HfTiI8 (P2) by LDA → energy of formation -1.20 eV/atom
NaCl-type SnS by BLYP → energy of formation -0.53 eV/atom; vs observed: SnS (Pnma): formation enthalpy = -100 kJ/mol, or -0.518 eV/atom (298 K)
Ru2N (I41/amd) by PET-OMAD-S (machine-learned potential) → energy of formation 0.42 eV/atom
Ba2LaSbO6 (R-3) by MACE-MPA-0+D3(BJ) (machine-learned potential) → energy of formation -2.88 eV/atom
Sn2Mo2SSe7 (P3m1) by PET-OMat-S (machine-learned potential) (remark: doubtful: it includes the strain energy of another functional's geometry) → energy of formation -0.27 eV/atom
Zr2GeSiO8 (Cmmm) by PBE → energy of formation -2.60 eV/atom
Chevrel-phase LiMo6Se8 by revPBE (remark: doubtful: it includes the strain energy of another functional's geometry) → energy of formation -0.54 eV/atom
IrCu (P-6m2) by r2SCAN (remark: doubtful: it includes the strain energy of another functional's geometry) → energy of formation 0.12 eV/atom
Li2AgF4 (Cmmm) by PBE → energy of formation -2.11 eV/atom
AsGa2Al3N6 (Cm) by MACE-MPA-0 (machine-learned potential) → energy of formation -0.69 eV/atom
Ga3AlO6 (R32), R32 order with 38% unlike pairs by LDA (remark: doubtful: it includes the strain energy of another functional's geometry) → energy of formation -2.52 eV/atom
RuCoSi2 (P4/mmm) by PBE → energy of formation -0.48 eV/atom
HgSCl (P21/m) by PBE+D3(BJ) (remark: doubtful) → energy of formation -0.32 eV/atom
Fe2AuGe2 (Pmma) by PBE → energy of formation 0.00 eV/atom
WMoS2Te2 (P-6m2) by PBE (remark: doubtful: it includes the strain energy of another functional's geometry) → energy of formation -0.47 eV/atom
In4PAsSb2 (R3m) by PET-MAD-S 1.6 (machine-learned potential) → energy of formation -0.26 eV/atom
TlCu6VO8 (Imm2) by PBE+U → energy of formation -0.72 eV/atom
K2BaSi4 (Ima2) by PBE → energy of formation -0.17 eV/atom
ordered Ti0.5Zr0.5N (P-6m2) by PBEsol → energy of formation -1.80 eV/atom
BaCd2Sb2 (P-3m1) by PET-OMAD-S (machine-learned potential) → energy of formation -0.53 eV/atom
La2ZrN2S2 (P-6m2) by r2SCAN → energy of formation -1.67 eV/atom
TaInB4 (Pmmm) by PBEsol (remark: doubtful: it includes the strain energy of another functional's geometry) → energy of formation 0.12 eV/atom
PbSi5Ge6 (P-4m2) by PBEsol → energy of formation 0.10 eV/atom
Nb2O5 (I4/mmm) by LDA (remark: doubtful: it includes the strain energy of another functional's geometry) → energy of formation -2.87 eV/atom; vs observed: Nb2O5 (phase not stated): formation enthalpy = -1901 kJ/mol (298 K)
CsLiSnN2 (P-4m2) by PBE+D3 (remark: doubtful: it includes the strain energy of another functional's geometry) → energy of formation -0.04 eV/atom
HfVCN (R3m) by r2SCAN → energy of formation -1.21 eV/atom
RuPtNiSi6 (P3m1) by PET-OMat-S (machine-learned potential) → energy of formation -0.38 eV/atom
HgCdSeTe (R3m) by PET-MAD-S 1.6+D3(BJ) (machine-learned potential) → energy of formation -0.43 eV/atom
AuCu2Bi3 (P-3m1) by PET-OMat-S (machine-learned potential) → energy of formation 0.06 eV/atom
AgCu7O4 (P2/m) by PBEsol → energy of formation -0.38 eV/atom
NbMo2 (Fmmm) by MACE-MPA-0 (machine-learned potential) → energy of formation -0.08 eV/atom
Ge2TiZrO6 (P4/mmm) by PBEsol → energy of formation -2.06 eV/atom